According to r²SCAN, ScAlF6 (R-3) has a ΔEf of -4.05 eV atom⁻¹.

At the rMS-RPBEl level, the calcium silver phosphide CaAgP (P63/mmc, #194) shows a ΔEf of -0.73 eV atom⁻¹.

At the PBEsol level, the zinc cadmium mercury oxide ZnCdHgO3 (P1, #1) shows a ΔEf of -0.89 eV atom⁻¹.

At the r2SCAN+SOC level, Ta3MoSi2C2 (P3m1, #156) shows a ΔEf of -0.48 eV atom⁻¹.

At the PET-MAD-S 1.6 (machine-learned potential) level, CaGeTe2 (R-3m, #166) shows a ΔEf of -0.92 eV atom⁻¹.

At the PBEsol level, the Cu-Co compound CuCo5 (P-62m, #189) shows a ΔEf of 0.06 eV atom⁻¹.

At the PBEsol level, In2Ga2P3Bi (Cmm2, #35) shows a ΔEf of -0.12 eV atom⁻¹.

According to SCAN+rVV10, the copper mercury indium telluride Cu3Hg2In3Te8 (P-4, #81) (remark: doubtful: it includes the strain energy of another functional's geometry) has a ΔEf of -0.24 eV atom⁻¹.

At the r²SCAN level, the barium platinum zinc nitride Ba2PtZnN (P4/mmm, #123) shows a ΔEf of -0.46 eV atom⁻¹.

At the HSE06 level, HgCP2 (P21/c, #14) (remark: doubtful: it includes the strain energy of another functional's geometry) shows a ΔEf of 0.64 eV atom⁻¹.

According to HSE06, the magnesium cadmium zinc sulfide MgCd2ZnS4 (Pm, #6) has a ΔEf of -1.02 eV atom⁻¹.

According to LDA, the tungsten tantalum vanadium carbide W2TaVC4 (R-3m, #166) (remark: doubtful: it includes the strain energy of another functional's geometry) has a ΔEf of -0.19 eV atom⁻¹.

According to BEEF-vdW, the calcium magnesium oxide CaMg3O4 (Cmmm, #65) has a ΔEf of -2.79 eV atom⁻¹.

According to HSE06, the lead carbide Pb2C (I-4m2, #119) has a ΔEf of 1.15 eV atom⁻¹.

At the r2SCAN+D3(BJ)+SOC level, the potassium lithium titanium sulfide K2Li2TiS4 (C222, #21) shows a ΔEf of -1.64 eV atom⁻¹.

According to PBEsol, Ti4GeSi (I422) has a ΔEf of -0.68 eV atom⁻¹.

At the SCAN+rVV10 level, HgI2Br (P1, #1) shows a ΔEf of -0.54 eV atom⁻¹.

At the PBEsol level, half-Heusler ScPtSb (F-43m) shows a ΔEf of -1.18 eV atom⁻¹.

At the WC level, the zirconium titanium nitride ZrTiN2 (P-6, #174) (remark: doubtful: it includes the strain energy of another functional's geometry) shows a ΔEf of -1.75 eV atom⁻¹.

At the PBEsol level, In2BiPO8 (Immm) shows a ΔEf of -1.38 eV atom⁻¹.

At the RPA@r2SCAN level, the Nb-Pt-Al compound Nb2PtAl3 (P3m1, #156) shows a ΔEf of -0.26 eV atom⁻¹.

According to vdW-DF2, the Ba-Au-Ga compound BaAu2Ga2 (I4/mmm, #139) has a ΔEf of -0.64 eV atom⁻¹.

According to HSE06, RbCs2TeF (P4/mmm, #123) has a ΔEf of -1.77 eV atom⁻¹.

At the PET-MAD-S 1.6 (machine-learned potential) level, BaCuAgSnS3Se (P1, #1) shows a ΔEf of -0.94 eV atom⁻¹.

At the r²SCAN level, the Sc-Ag-Ga compound ScAgGa (Imm2, #44) shows a ΔEf of -0.49 eV atom⁻¹.

According to SevenNet-0 (machine-learned potential), Ba3P2Se8 (R-3m, #166) has a ΔEf of -1.08 eV atom⁻¹.

According to r²SCAN, Mg2Si3GeO10 (P-1, #2) has a ΔEf of -2.77 eV atom⁻¹.

According to r2SCAN+D3(BJ), AgBO2 (silver metaborate) (C2/c, #15) has a ΔEf of -1.60 eV atom⁻¹.

According to optB88-vdW, the Na-Ir-Ni compound Na2IrNi (R3m, #160) (remark: doubtful: it includes the strain energy of another functional's geometry) has a ΔEf of 0.34 eV atom⁻¹.

According to vdW-DF, Heusler MgNi2In has a ΔEf of -0.13 eV atom⁻¹.

At the SCAN+rVV10 level, LiInSi2O6 (C222, #21) (remark: doubtful: it includes the strain energy of another functional's geometry) shows a ΔEf of -2.63 eV atom⁻¹.

According to r²SCAN, the lead silicide Pb2Si3 (C2/m, #12) has a ΔEf of 0.30 eV atom⁻¹.